Calculated properties

crystal, symmetry, case, theory, remark, result
additional sodium atom in the amorphous WO₃ matrix, -, EF halfway between the valence and conduction band edges, r2SCAN+rVV10 on r2SCAN geometries, not checked against measurements; a learned potential made the glass, equilibrium charge state 1 e
gallium arsenide, #216, "substitutional Fe on the Ga site at the As-core 90° Shockley partial, Burgers vector 1/6⟨112⟩, line along ⟨110⟩, glide plane (111), core structure: glide set, with the double-period reconstruction, one defect per 16.0 Å of line", HSE06 on r2SCAN geometries, not checked against measurements, "thermodynamically stable defect charge state at the core, midgap Fermi level -1 e; most stable charge state in the bulk with the Fermi level at mid-gap -1 e; (0/-1) transition level above the bulk valence band maximum for the defect in bulk material 0.36 eV"